Computed values

clean Al(111), F atom (bonded to Al of the surface; one of 2 alike) of reacted XeF2 (split into Xe (with no bond to the surface) and 2 × F (on Al)), adsorbed at an areal density of 0.91/nm² by r2SCAN ΔSCF on r2SCAN+rVV10 geometries (remark: not checked against measurements; other products may be lower) -> F 1s binding energy shift relative to F bonded to Xe in gas-phase XeF₂ (work function of the adsorbate-free surface added) -3.46 eV, F 1s BE shift, initial-state part (adsorbate-free surface WF added, reference: F bonded to Xe in gas-phase XeF₂) -1.68 eV, electronic relaxation part of the work-function-corrected fluorine 1s XPS shift vs. F attached to Xe in XeF₂ vapour (Φ of the adsorbate-free surface added) -1.78 eV
amorphous SiO₂ sandwiched between TiN(001) electrodes with 1.7 additional O atoms/nm², Si atom (bonded to 2 O at 1.66 to 1.76 Å, 1 N at 1.93 Å and 1 Ti at 2.56 Å; 2.9 Å from the defect's centre; 2.0 Å into the amorphous SiO2 from the electrode's outer plane) at H on O's site (2.0 Å into the amorphous SiO2 from the electrode's outer plane) in a stack by LAK ΔSCF on r2SCAN geometries (remark: atoms' shifts narrowly missed their lab check; one small model of the interface; the frozen core made Si's shifts 12% too large in test molecules) -> EB(Si 2p, with defect) − EB(Si 2p, same atom without defect) -1.66 eV
GaN capped with SiO₂ on its polar surfaces, O atom (bonded to 1 Si at 1.54 Å and 1 Ga at 1.85 Å with an angle of 155°; 2.6 Å from the defect's centre; 1.0 Å into the amorphous SiO2 from the interface at the Ga face (0001) of GaN) at an O vacancy (charge +2; 0.7 Å into the amorphous SiO2 from the interface at the Ga face (0001) of GaN) in a stack by HSE06 (remark: one small model of the interface) -> ground-state O partial charge from intrinsic atomic orbitals -0.84 e
W_Hf defect near the interface between amorphous HfO₂ and the amorphous SiO₂ beneath it, d = 0.3 Å from interface 2 into a-HfO₂, local coordination 7 × O by HSE06 (remark: one site in one model) -> M_tot (spin) for charge state -1 1 μB, closest-neighbor bond length of the W atom, to O, charge state -1 1.903 Å, IAO charge on the tungsten atom (q = -1) 1.32 e, largest local magnetic moment by Hirshfeld analysis, on W, charge state -1 0.81 μB
GaAs (111)A (clean, 2x2 reconstruction), reaction Sb(CH3)3(g) → Sb(CH3)2* + CH3* (dissociative adsorption; Sb(CH3)2 goes to the Ga atom and CH3 to the As atom) at two bonded surface atoms (bare Ga and bare As), slab model with a 1.66 nm² lateral cell by rev-vdW-DF2//r2SCAN+rVV10 (remark: r2SCAN+rVV10 missed its lab check on barriers; a structure isn't fully relaxed) -> energy barrier measured from the adsorbed state 2.33 eV, ETS − E(separated reactants) 1.69 eV, ΔE‡_rev 1.74 eV
GaP, v_{P}-Te_{P} associate, charge +1, spin 1/2, about C1 symmetry, nucleus: P with 4 Ga at 2.35 to 2.43 Å, 5.78 Å from the atom with the most spin by HSE06 (remark: this charge is never the stable one; the isotropic part lacks core polarization) -> isotropic ³¹P hyperfine coupling constant 116 MHz, ³¹P anisotropic hyperfine coupling constant b (A∥ = a + 2b) 7.64 MHz
chlorinated α-Al₂O₃(0001) surface: 5.1 terminal Cl per nm², 5.1 bridging OH per nm², reaction O-H* + BCl3 → O-BCl2* + HCl (first ligand exchange), simulation box cross-sectional area: 1.37 nm2 by r2SCAN+rVV10 -> ΔE_ZPE for the forward barrier from the adsorbed state -0.15 eV, zero-point correction to ETS − E(separated reactants) -0.14 eV, zero-point energy correction to the adsorption energy before reaction 0.01 eV
InAs (F-43m) at a substitutional Zr doping level of 5.6×10²⁰ cm⁻³ (In-site dopant fraction x = 3.12%), periodic array of neutral dopants, at the undoped r2SCAN+rVV10 lattice, site symmetry 222, no spin-orbit coupling by TASK on r2SCAN geometries (remark: not checked against measurements; another form is close in energy, and other methods may prefer it; dopant states pin the Fermi level, so the carrier count is an estimate) -> ⟨E⟩ − E_VBM of the lowest majority-spin Zr d conduction-band level 1.21 eV, bottom of the lowest majority-spin Zr d level in the conduction band, above the valence band edge 1.18 eV, E_top(lowest majority-spin Zr d, CB) − E_VBM 1.27 eV, electron filling of the lowest-lying majority-spin zirconium d level within the conduction band 92 %, Zr-projected weight of the lowest spin-majority Zr d state in the conduction band 69 %
3C-SiC (F-43m), Cr on C's site, charge +2, 2 unpaired electrons, Cr relaxed off the site, like an interstitial beside a vacancy by PBEsol (remark: from a small supercell, whose images affect the defect strongly) -> Cr–C distance for the 2 nearest C atoms among the neighbors of Cr and of its initial site 1.97 Å, Cr–C distance for the 3rd nearest C atom among the neighbors of Cr and of its initial site 2.01 Å, Cr–Si distance for the 2 nearest Si atoms among the neighbors of Cr and of its initial site 2.25 Å, Cr–Si distance for the 3rd nearest Si atom among the neighbors of Cr and of its initial site 2.25 Å, distance r(Cr–Si) to the 4th nearest Si (counting atoms neighbouring Cr or its site before relaxation) 2.41 Å, chromium–silicon separation for the 5th to 6th nearest Si atoms in the combined coordination environment of Cr and its original site 2.42 Å
unpassivated a-InGaZnO₄, one impact of a neutral 25 eV Ar atom, impinging along the normal, 0.1 Å off the middle of the widest gap between top atoms, lateral distances 1.13 Å to O sitting 1.8 Å below the top and 1.83 Å to Zn sitting 2.4 Å below the top, 0 K slab, depths referenced to the host's top atom (positive below, negative above) by r2SCAN molecular dynamics (remark: the total energy wasn't well conserved; one trajectory, not a mean; a learned potential made the glass) -> potential energy change at 43.9 fs 7.47 eV, potential energy change at 53 fs 8.82 eV, potential energy change at 74.9 fs 13.78 eV, potential energy change at 110.2 fs 12.55 eV, potential energy change at 193.8 fs 12.54 eV, potential energy change at 298 fs 11.40 eV
C₂H₆ on pristine TiN(111) with an outermost Ti layer, molecular adsorption, coverage 1.08 nm⁻² by r2SCAN+rVV10 (remark: this method missed its lab check; the slab's magnetism is unchecked; the slab's magnetism is probably much exaggerated; at best metastable, as a reacted form is lower in r2SCAN+rVV10) -> Ead (negative values indicate attraction to the surface) -0.27 eV
reaction SiH2Cl2* → SiHCl2* + H* on Si-terminated CoSi2(111) precovered with 2.7 Me-amd per nm², 1.49 nm² cell, Me-amd: N,N'-dimethylacetamidinate by optB88-vdW//rev-vdW-DF2 (remark: the same calculation in rev-vdW-DF2 missed its lab check on clean surfaces' barriers; the layer has a lower arrangement that the search missed) -> forward activation barrier from the adsorbed reactant 0.18 eV
the reaction Ni(tmeda)Cl2* + AlH3* → Ni(tmeda)Cl* + AlH3Cl* on Al-terminated NiAl(100), tmeda: tetramethylethylenediamine by rev-vdW-DF2 (remark: this method puts whole depositions too far uphill) -> reaction energy at infinite separation of the adsorbed species -0.15 eV
a-InGaZnO (In:Ga:Zn = 5:1:6), O atom (bonded to 1 Ga and 3 Zn; 3.11 Å from the defect) at interstitial H (charge +1; as a hydroxyl; nearest metals Ga at 2.4 Å, In at 2.6 Å, Zn at 2.9 Å, In at 3.1 Å and In at 3.2 Å) by LAK on r2SCAN geometries (remark: such values missed their lab check; a learned potential made the glass) -> ¹⁷O quadrupolar coupling constant C_Q 1.78 MHz
α-quartz SiO₂(0001) carrying 9.7 F per nm², etch step (*O)SiF3 + Cl2(g) → *OCl + SiClF3(g) (Cl2 breaking the last Si-O back bond; once the site has reacted with 1 HF), periodic surface cell, 1.44 nm² in area by RPBE//r2SCAN+rVV10 (remark: r2SCAN+rVV10 missed its lab check on barriers; a lower path may exist) -> energy barrier from the adsorbed state 2.76 eV, ETS − E_separated reactants 2.89 eV, reverse barrier from the adsorbed products 1.51 eV, overall activation barrier including product desorption (maximum energy increase from any state to a subsequent one) 2.89 eV
Ge DB backed by three Ge atoms near the Ge(001)/GeO₂ interface, 1.5 Å into the Ge from interface 2, total charge 0, reaction: Ge• + HF → Ge-F + H by HISS (remark: one path at one site in one model; the released atom ends up bonded, not free; not checked against measurements) -> EIS relative to neutral DB + HF(g) -0.15 eV, ΔETS vs. DB⁰ + HF(g) 1.65 eV, relative energy of the final state (zero: separated neutral dangling bond and HF gas molecule) 1.03 eV